Calculated properties

B6P (R-3m), neutral B vacancy (next to 6 B), 28-atom cell, P-rich; AM05 (remark: doubtful: it includes the strain energy of another functional's geometry); energy of formation 4.8 eV
α-Al₂S₃, neutral S vacancy (site 2 of 3), 30 atoms per supercell; DFT-r2SCAN; calculated largest energy gap near the Fermi level 2.643 eV; calculated HOMO-LUMO gap 2.643 eV [observed: undoped Al2S3 (α, P61): band gap 4.1 eV (300 K)]
(111) YSn₃ surface (Pm3̄m, cubic), 5.3 Å thin film; CHGNet 0.3.0 (machine-learned potential); E_surf 0.3 J m-2
(112̄0) TiAlO₃ surface (R3̄, rhombohedral), 9.9 Å thin film; DFT-PBE; average nearest-neighbour interatomic distance 1.872 Å; film thickness measured between the outermost atomic centers 9.143 Å; shortest interatomic distance 1.791 Å
CuAlNCl (P3m1, trigonal); DFT-PBE; Voigt–Reuss–Hill shear modulus 39.75 GPa; Hill Young's modulus EH 106.2 GPa; c11 204.2 GPa; c12 80.32 GPa; c13 51.15 GPa
Hf₃Zr₂S₃Se₇ (P3m1, trigonal), Cl-for-S substitution (site 3 of 3), 1 out of 9; PBE0 (remark: doubtful); net magnetic moment of the simulation cell (spin only) 0.500 μ_B; maximum local spin moment 0.117 μ_B
Li₃AgAuF₅ (Imm2, orthorhombic); DFT-PBEsol (remark: doubtful: the cell and its end members may not have kept one structure); ΔE_mix vs. Immm Li₃Ag₂F₅ and Immm Li₃Au₂F₅ 28.35 meV atom⁻¹
(112̄0) PbSiC₂ surface (R3m, rhombohedral), 8.5 Å thin film; DFT-PBEsol; average nearest-neighbour interatomic distance 1.947 Å; film thickness measured between the outermost atomic centers 8.018 Å; shortest interatomic distance 1.788 Å
BCT-ZnO; HSE06@PBE; calculated lowest direct bandgap 2.475 eV [observed: ZnO (wurtzite, P63mc): band gap 3.35 eV (300 K, direct)]
ZrAs₂ (Pnma, orthorhombic), P-for-As substitution (7-fold site), 1 out of 16; DFT-PBE; ΔE_sub -0.1 eV
Ga₂Al₂N₃P (P3m1, trigonal), neutral Ga-on-Al antisite defect (next to 1 N), supercell size: 32 atoms, reference: pure elements; DFT-PBE (remark: doubtful: it includes the strain energy of another functional's geometry); energy of formation 0.9 eV
MgCuIn4S8 (F-43m); DFT-PBEsol; atomic volume 21 Å3/atom
In₂Ga₃AlN₆ (P3m1, trigonal), Cd-for-Ga substitution (site 2 of 3), 16.7% Cd substitution; DFT-PBEsol; calculated HOMO-LUMO gap 0.000 eV
(010) ordered Sn₀.₅Ge₀.₅N surface (Ima2, orthorhombic), 7.7 Å thin film; DFT-r2SCAN; ionization potential (IP) 4.9 eV
Sn₂GeSiO₈ (C2/m, monoclinic); MACE-MPA-0 (machine-learned potential); atomic volume 11 Å3/atom
(112̄0) MgZrN₂ surface (R3̄m, rhombohedral), 9.7 Å thin film; DFT-PBE; average nearest-neighbour interatomic distance 2.111 Å; film thickness measured between the outermost atomic centers 7.885 Å; shortest interatomic distance 2.073 Å
Al5InGa2Se8, sheet; AM05 (remark: doubtful: it includes the strain energy of another functional's geometry); enthalpy of mixing from the two-dimensional end members In₃GaSe₄ and Al₃GaSe₄ of the same structure type -4.811 meV atom⁻¹
Hf₂SSe₂Te, two-dimensional structure; r2SCAN+rVV10; electron affinity (EA) 4.8 eV
L11 CoPt (R-3m), (11-20) surface, 8.1 Å film; DFT-PBE; E_vac − EF 4.9 eV
GeSi₂ (P3m1, trigonal), neutral Si vacancy (site 3 of 8), 36-atom simulation cell, Si-rich chemical potentials; DFT-PBEsol; energy of formation 2.5 eV
SiO₂ (C2, monoclinic), neutral O vacancy (site 3 of 5), 24-atom simulation cell, Si-rich chemical potentials; r2SCAN+D3(BJ) (remark: doubtful: it includes the strain energy of another functional's geometry); energy of formation 1.6 eV
TaS₂, neutral Ta vacancy in a sheet, 36 atoms per supercell; DFT-PBEsol (remark: doubtful); electronic density of states near the Fermi level (within about 0.4 eV) 0.595 states/eV per atom
(100) ordered In₀.₂Ga₀.₈As surface (I4̄, tetragonal), 9.1 Å thin film; DFT-PBEsol; ionization potential (IP) 5.0 eV
tetragonal ZrO₂, H-for-O substitution, 1 out of 16; SevenNet-0 (machine-learned potential); ΔE_sub 4.7 eV
Fe₃Co₂Pt (P2/m, monoclinic); DFT-r2SCAN; electronic density of states near the Fermi level (within about 0.4 eV) 0.620 states/eV per atom; spin polarisation of the electronic states near the Fermi level -58.40 %; maximum local spin moment 3.167 μ_B
(112̄0) ZnGeN₂ surface (R3m, rhombohedral), 6.4 Å thin film; vdW-DF2; calculated lowest direct bandgap 0.719 eV [observed: bulk ZnGeN2 (Pna21): band gap 3.3 eV (approximate value)]
(112̄0) PbS surface (P6₃mc, hexagonal), 6.2 Å thin film; DFT-PBE; ionization potential (IP) 5.0 eV [observed: PbS (Fm-3m): ionisation energy 5 eV (photoemission threshold)]
MnIn₂O₄ (I4₁/amd, tetragonal); DFT-HSE06; calculated largest energy gap near the Fermi level 2.335 eV; calculated HOMO-LUMO gap 2.335 eV; maximum local spin moment 4.142 μ_B
ordered Ge₀.₃₇₅Si₀.₆₂₅ (Amm2, orthorhombic); GFN1-xTB (tight binding); atomic volume 23 Å3/atom
Li₃NbTe₄ (P4̄3m, cubic); DFT-PBEsol; electron band mass 1.24 m₀
CsRbH2 (P4/mmm); SCAN (remark: doubtful: it includes the strain energy of another functional's geometry); ΔE_mix vs. Fm3̄m RbH and Fm3̄m CsH 13.37 meV atom⁻¹
ThSiS (I4/mmm, tetragonal), O-for-S substitution, 1 out of 10; DFT-PBEsol; ΔE_sub -1.0 eV